Computed values

monolayer α-In2Se3-type Ga2SSe2 whose planes run S, Ga, Se, Ga, Se from the bottom, optimized from a polar initial structure, lower metal tetrahedrally and upper metal octahedrally coordinated by DFT-LDA (remark: not checked against measurements) -> lattice constant 3.668 Å, thickness between its outer atomic planes 6.16 Å, height of the middle anion above the metals' mean 0.368 Å, out-of-plane 2D polarization (positive upward) -9.43 pC/m, electrostatic potential step (vacuum above minus below) -1.065 V
gaseous Ir(dmae)2, name: bis(2-dimethylaminoethoxo)iridium by G0W0@ωB97X-D3(BJ)//ωB97X-D3(BJ) (remark: not checked against measurements) -> binding energy of occupied level 7 (counted from the highest, with levels of like energy grouped) 9.2 eV, binding energy of occupied level 8 (counted from the highest, with levels of like energy grouped) 9.3 eV, binding energy of occupied level 9 (counted from the highest, with levels of like energy grouped) 10.0 eV, binding energy of occupied level 10 (counted from the highest, with levels of like energy grouped) 10.3 eV, binding energy of occupied level 11 (counted from the highest, with levels of like energy grouped) 10.5 eV, binding energy of occupied level 12 (counted from the highest, with levels of like energy grouped) 11.8 eV
clean wurtzite ZnO(10-10), ordered monolayer of the phosphonic acid C11H23O3P (R-PO(OH)2 → RPO3H* + H*, R = undec-10-enyl, H* on a surface anion), 2.39 molecules/nm², 2 per cell by rev-vdW-DF2 (remark: this kind of calculation missed its lab check; such tilts were far too large; protons moved, so the layer isn't quite the equation's product) -> mean tilt of the tails from the surface normal 65.5 degrees
clean m-WO3(001), etch step *OH + *OH → *O + H2O(g) (H2O forming from OH and a neighbouring OH; once the site has reacted with 2 HF), lateral cell area of 1.08 nm² by transition-state theory on rev-vdW-DF2//r2SCAN+rVV10 (remark: not checked against measurements; the initial surface may have a lower form; the products lie above the transition state) -> log10 of the rate constant of crossing the barrier in s⁻¹ (25 °C) 0.8, log10 of the rate constant of crossing the barrier in s⁻¹ (250 °C) 6.1, log10 of the rate constant of crossing the barrier in s⁻¹ (600 °C) 8.9
monoclinic ZrO2, pair made of oxygen-site nitrogen and zirconium-site germanium, charge 0, spin 1/2, on the O site with 3 Zr at a mean 2.09 Å, about C1 symmetry, nucleus: Zr with 6 O at 2.03 to 2.27 Å and 1 N at 2.28 Å, 2.28 Å from the atom with the most spin by HSE06 hybrid DFT (remark: this charge is never the stable one; the isotropic part lacks core polarization) -> axial ⁹¹Zr hyperfine coupling b (A∥ = a + 2b) 0.87 MHz
a-InZnO (In:Zn = 5:1), In atom (with a share of the trapped electrons; neighbours O at 2.13, 2.13, 2.23 and 2.33 Å; nearest metal In at 2.85 Å; 3.5 Å from the defect) at interstitial H (charge -1; as a hydroxyl; nearest metals Zn at 2.5 Å, In at 2.6 Å, In at 2.9 Å, In at 2.9 Å and In at 3.0 Å) by LAK on r2SCAN geometries (remark: such values missed their lab check, which had only other elements; a learned potential made the glass; it may ionize in a larger cell; metals trap two of the electrons, and in HSE06 such forms are almost never as stable as charge +1; the sign means little, as η is near 1) -> quadrupole coupling C_Q of ¹¹⁵In -237 MHz, field-gradient asymmetry η 0.90
tetragonal GeO2, interstitial magnesium atom, q = +2, defect density 1×10²⁰ cm⁻³, without phonon-carrier scattering by r2SCAN + T-matrix and Boltzmann transport (remark: this method missed its lab check on dopants that give free carriers; the defect's scattering is probably a little low) -> mean phonon-defect scattering rate (1.5 THz) 3.5 ns⁻¹, mean phonon-defect scattering rate (2 THz) 12 ns⁻¹, mean phonon-defect scattering rate (3 THz) 84 ns⁻¹, mean phonon-defect scattering rate (4 THz) 240 ns⁻¹, mean phonon-defect scattering rate (6 THz) 150 ns⁻¹, mean phonon-defect scattering rate (8 THz) 130 ns⁻¹
GaN(0001) with an overlayer of Al2O3, O atom (bonded to 4 Ga at 1.97 to 2.19 Å; 0.1 Å from the defect's centre; 1.5 Å into the GaN from the interface at the Ga face (0001) of GaN) at an N vacancy (charge +1; 1.5 Å into the GaN from the interface at the Ga face (0001) of GaN) in a stack by HSE06 ΔSCF (remark: atoms' shifts narrowly missed their lab check; one small model of the interface; the glass has partly ordered; includes a wider rearrangement of the stack; atoms move off their sites; includes this model's interface dipole) -> core-level O 1s binding-energy shift (relative to the mean line inside the amorphous Al2O3 without the defect) 0.27 eV
MgO, pair made of oxygen-site nitrogen and magnesium-site boron, charge 0, Cs symmetry, local vibrational mode: the 3rd highest of 4 by PBEsol at r2SCAN's lattice (remark: its lab check passed, but had no case like this) -> harmonic wavenumber 804 cm-1
Ta3N5 in Cmcm, interstitial iron atom by r2SCAN with HSE06 band edges (remark: a lower state may be missing) -> zero phonon line (hole capture at charge +1) 1.48 eV, relaxation energy (hole capture at charge +1) 0.35 eV, mean phonon energy (hole capture at charge +1) 59 meV, lower bound on the Huang Rhys factor (hole capture at charge +1) 6.0, classical barrier to nonradiative capture (hole capture at charge +1) 0.90 eV, emission width at 300 K (hole capture at charge +1) 0.38 eV
Ge, pair made of a carbon substitutional and a carbon substitutional, spin state with total moment 1 μB for defect charge -1 and 0 μB for defect charge -2 by DD-r2SCAN (remark: the spin is unsure; the pair isn't bound at some charges; from an extrapolated curve; such barriers missed their lab check, and real ones can be far lower) -> classical capture barrier from the configuration-coordinate curves (hole capture at charge -2) 0.84 eV
β-Si3N4(0001) with 6.0 OH and 6.0 NH per nm², band of the N-H stretch of hydrogen-bonded NH bonded to two Si (one mode per cell) at the reacting site after the step O-H* + HfCl4 → O-HfCl3* + HCl, 1.5 nm² cell by r2SCAN+rVV10 (remark: such values missed their lab check in r2SCAN+rVV10; the product may have lower forms) -> harmonic wavenumber 3494 cm-1, harmonic wavenumber with D in place of H 2553 cm-1
4H-SiC in P6_3mc, pair made of carbon-site sulfur and carbon-site boron, 4H polytype, charge 0, spin 1/2, on the hexagonal site of C and the quasi-cubic site of C, about C1 symmetry, nucleus: S with 4 Si at 2.16 to 2.28 Å, part of the defect, 2.28 Å from the atom with the most spin by DD-PBE0 on HSE06 geometries (remark: probably depends on the cell's size; the isotropic part lacks core polarization) -> isotropic ³³S hyperfine coupling a 51.9 MHz, axial ³³S hyperfine coupling b (A∥ = a + 2b) 1.64 MHz
a-GaZnO (Ga:Zn = 1:2), O atom (bonded to 4 Zn; 3.32 Å from the defect) at interstitial H (charge -1; as H on metal; nearest metals Zn at 1.6 Å, Zn at 1.8 Å, Ga at 3.2 Å, Ga at 3.4 Å and Zn at 3.5 Å) by LAK on r2SCAN geometries (remark: such values missed their lab check; a learned potential made the glass; usually not the lowest form at this charge; includes a lasting rearrangement of the glass) -> quadrupole coupling C_Q of ¹⁷O 1.28 MHz
a-GaZnO (Ga:Zn = 1:5), O atom (bonded to 1 Ga and 3 Zn; 3.62 Å from the defect) at interstitial H (charge -1; as H on metal; nearest metals Zn at 1.8 Å, Zn at 1.8 Å, Zn at 2.6 Å, Zn at 2.8 Å and Zn at 2.8 Å) by HSE06 on r2SCAN geometries (remark: such values missed their lab check; a learned potential made the glass; usually not the lowest form at this charge) -> quadrupole coupling C_Q of ¹⁷O -3.34 MHz
α-Al2O3, pair made of a vacancy on the aluminum sublattice and aluminum-site hafnium, charge -3, spin 1/2, about C1 symmetry, nucleus: Al with 6 O at 1.85 to 2.01 Å, 3.62 Å from the atom with the most spin by DD-PBE0 on HSE06 geometries -> quadrupole coupling eQVzz/h of ²⁷Al -5.85 MHz, net spin on the atom (in its Voronoi cell) 0.005 electrons
V_Ga near the interface of pseudomorphic In0.5Ga0.5As on InP(001), 8.1 Å deep in In0.5Ga0.5As, measured from interface 1, 4-fold coordinated by As by r2SCAN meta-GGA (remark: one site in one model; one charge is only metastable; the defect moves or rebonds away from this site; not converged with the cell's size; the same calculation in HSE06 missed its lab check) -> transition level above valence band of In0.5Ga0.5As (+3/+1) -0.43 eV, transition level above valence band of In0.5Ga0.5As (+1/0) 0.67 eV, transition level above valence band of In0.5Ga0.5As (+1/-3) 0.32 eV
Al(CH3)Cl* → Al(CH3)* + Cl* on the Al-terminated D0₂₃ ZrAl3(110) surface by rev-vdW-DF2 (remark: this method missed its lab check) -> activation barrier from the adsorbed reactant 0.12 eV
NbAl3 in I4/mmm, Mg migration by the vacancy mechanism, on Al's site, paired with a vacancy of Al, rich limits set by the pure elements or spontaneous vacancies, ignoring other compounds by optB86b-vdW on r2SCAN geometries (remark: the same calculation in r2SCAN missed its lab check; diffusion in real samples may be far faster) -> activation energy of diffusion with equilibrium vacancies (Nb-rich) 2.60 eV, activation energy of diffusion with equilibrium vacancies (Al-rich) 3.16 eV
ZrN in Fm-3m, randomly distributed S_N substitutional defects, concentration 24% on the nitrogen sublattice, 12.0 per 100 sites overall by DFT (PBEsol) -> root-mean-square displacement of the atoms from their lattice sites 0.18 Å, largest principal strain against the perfect crystal at equal volume (in any cell, uncertain by up to 2 points) 0.5 %
a-InZnO (In:Zn = 2:1), In atom (bonded to 6 O at 2.08 to 2.35 Å), quenched, defect-free, sample ID 8 by r2SCAN meta-GGA (remark: such values missed their lab check, which had only other elements; a learned potential made the glass) -> quadrupole coupling C_Q of ¹¹⁵In -89 MHz, field-gradient asymmetry η 0.34
AlSb in F-43m, substitutional Ge on the Al site at the Sb-core 30° Shockley partial, Burgers vector 1/6⟨112⟩, line along ⟨110⟩, glide plane (111), core structure: glide set, with its core atoms paired along the line, one defect per 17.5 Å of line by HSE06 on r2SCAN geometries (remark: not checked against measurements; includes the potential of a charged line, which depends on the cell) -> transition level above the bulk valence band (+1/-1, at the core) 0.79 eV
H interstitial near the Si3N4–Si(111) interface, 1.3 Å into the amorphous Si3N4 from interface 2, bonded to 1 N at charge +1, bonded to 1 N at charge -1, Fermi level at the VBM of Si, against H2 molecules by HSE06 hybrid DFT (remark: one site in one model; its rebonding leaves an atom further out short of a bond; the H stays a proton, with its electrons on the stack's own atoms; not converged with the cell's size; not checked against measurements) -> formation energy (charge -1) 1.60 eV
non-crystalline HfF4, reaction Hf* + 4 F* + 2 H(Me2amd)(g) → Hf vacancy + HfF2(Me2amd)2(g) + 2 HF(g) (Me2amd = N,N'-dimethylacetamidinate) at a top Hf atom (originally bonded to 6 F), lateral cell area of 1.39 nm² by RPBE//r2SCAN+rVV10 (remark: r2SCAN+rVV10 missed its lab check on which materials etch; one site of one small amorphous model) -> overall reaction energy per atom removed 1.93 eV
a-InZnO (In:Zn = 1:1), In atom (with a share of the trapped electrons; neighbours O at 2.12, 2.22, 2.29 and 2.38 Å; nearest metal Zn at 2.84 Å; 1.95 Å from the defect) at an O vacancy with one H 3.6 Å away (charge -1; as H on metal; the missing O was bonded to 1 In and 3 Zn; the metals nearest to the vacant site are In at 2.0 Å, Zn at 2.1 Å, In at 2.4 Å, In at 2.6 Å and Zn at 3.1 Å) by r2SCAN meta-GGA (remark: not checked against measurements; a learned potential made the glass; it may ionize in a larger cell; metals trap two of the electrons, and in HSE06 such forms are almost never as stable as charge +1; without the cell's charged background, about 0.2 eV higher per unit of positive charge; with the core hole its sign may differ) -> initial-state In 1s binding-energy shift (relative to its element's mean in the defect-free film) 0.28 eV, initial-state In 1s binding-energy shift (relative to the same atom without the defect) -0.09 eV
amorphous InGaZnO4 surface model (OH coverage = 6.9 nm⁻²), band of the bend of OH bonded to two Zn (mixed with the bend of OH bonded to Ga and In; the lower in wavenumber of 2 such; one mode per cell) at the reacting site after the step O-SiH2(NEt2)* + H2O → O-SiH2(OH)* + HNEt2 (earlier: SiH2(NEt2)2 binds at O-H and loses NEt2 as HNEt2), lateral cell size 1.2 nm² by r2SCAN+rVV10 (remark: one small patch, and a learned potential made the glass; the product may have lower forms) -> share of the named motion in the band 71 %
BN in P6_3mc, wurtzite, uniaxial tension along [0001], all other stress components relaxed by r2SCAN meta-GGA -> transverse strain (along [2-1-10], at 12.5% tensile strain) -0.9 %
amorphous HfO2 with 6.7 F per nm², surface Hf atom (bonded to 5 O and F, and to F of the adsorbate; 3.2 Å below the adsorbate-free surface's top heavy atom; one of 2 alike) beside reacted XeF2 (split into Xe (with no bond to the surface) and 2 × F (on Hf)), coverage 0.84 per nm² by PBEsol ΔSCF on r2SCAN+rVV10 geometries (remark: its lab check passed, but had no case like this; one small patch, and a learned potential made the glass; the surface is metastable, as it has a lower form; its calibration, in a metal, may not carry over; other products may be lower; less sure for a transition metal in a compound) -> core-level Hf 4f7/2 binding energy (from the vacuum level of the adsorbate-free surface, calibrated to one measured line) 21.94 eV
P-doped Σ5 (310)[001] symmetric tilt grain boundary of bcc W, 0.79 nm² per solute atom by r2SCAN meta-GGA (remark: only its sign was checked against measurements) -> Rice-Wang change in the work of separation per solute atom (negative if embrittling) (solute at its most stable site on either fracture surface) -1.88 eV, change in the work of separation per area (solute at its most stable site on either fracture surface) -0.38 J/m²
amorphous Ga2O3, Ga atom (bonded to 4 O; 3.41 Å from the defect) at an O vacancy (charge +2; the missing O was bonded to 3 Ga; nearest metals Ga at 2.0 Å, Ga at 2.2 Å, Ga at 2.6 Å, Ga at 3.1 Å and Ga at 3.4 Å) by r2SCAN meta-GGA (remark: not checked against measurements; a learned potential made the glass; without the cell's charged background, about 0.2 eV higher per unit of positive charge; with the core hole its sign may differ) -> initial-state Ga 1s binding-energy shift (relative to its element's mean in the defect-free film) 0.54 eV, initial-state Ga 1s binding-energy shift (relative to the same atom without the defect) 0.33 eV
ferroelectric orthorhombic (Pca2_1) Hf0.5Zr0.5O2(111) sandwiched between short-circuited Ir(111) electrodes, 6 cation planes thick, ordered alloy, fcc Ir strained to fit the film, abrupt single-domain model, polarization counted from cubic fluorite, with 1/2 F added for each outermost cation at its top interface, polarized toward the top interface, planes counted from the interface that the polarization points away from by r2SCAN+rVV10 (remark: not checked against measurements) -> mean cation Bader charge in cation plane 1 2.61 e, mean cation Bader charge in cation plane 2 2.67 e, mean cation Bader charge in cation plane 3 2.67 e, mean cation Bader charge in cation plane 4 2.67 e, mean cation Bader charge in cation plane 5 2.67 e, mean cation Bader charge in cation plane 6 2.60 e
a-GaZnO (Ga:Zn = 5:1), O atom (neighbours Ga at 1.80 Å (which has 4 O), Ga at 1.80 Å (4 O); 2.58 Å from the defect) at an O vacancy with one H 2.9 Å away (charge -1; as H on metal; the missing O was bonded to 3 Ga; the metals nearest to the vacant site are Ga at 1.5 Å, Ga at 1.6 Å, Ga at 2.1 Å, Ga at 3.1 Å and Ga at 3.5 Å) by r2SCAN ΔSCF (remark: not checked against measurements; a learned potential made the glass; metals trap two of the electrons; without the cell's charged background, about 0.2 eV higher per unit of positive charge) -> core-level O 1s binding-energy shift (relative to its element's mean in the defect-free film) -0.73 eV